DFT results

When Co(CO)3/Co(0001) is calculated with rev-vdW-DF2 (remark: a ligand is bound by another atom than usual), the q_Bader(ads) is -1.05 e, the work function shift on adsorption at 1 adsorbate per 0.85 nm² is 0.43 eV and the highest-frequency harmonic mode of the adsorbate is 1790 cm-1.

We ran ωB97M-V//ωB97X-D3(BJ) on the gas-phase dissociation Rh(PF3)3⁻ → Rh(PF3)2⁻ + PF3 (remark: not checked against measurements) and found that its dissociation energy at 0 K is 2.00 eV.

When a free-standing (101) slab, 0.75 nm thick, of Al2Cu (space group I4/mcm) (12 atomic layers, both faces Al-terminated and cut 0.34 Å above the next Cu layer) is calculated with r2SCAN, the geometry-optimised interlayer separation (layers 1 and 2 from the top) is 0.259 Å, the geometry-optimised interlayer separation (layers 2 and 3 from the top) is 0.435 Å and the geometry-optimised interlayer separation (layers 3 and 4 from the top) is 1.132 Å.

We ran transition-state theory on RPBE//r²SCAN+rVV10 on the etch step *AlBr2 + *Br → AlBr3(g) (the Al is an adatom, and takes Br from the terrace) on (111) surface of aluminum carrying 0.9 Br per nm² on the terrace (1.10 nm² cell) (remark: not checked against measurements; the products lie above the transition state) and found that its lg k from the beginning of the path, k in s⁻¹, at 25 °C is 11.6, its lg k from the beginning of the path, k in s⁻¹, at 250 °C is 12.0 and its lg k from the beginning of the path, k in s⁻¹, at 600 °C is 12.2.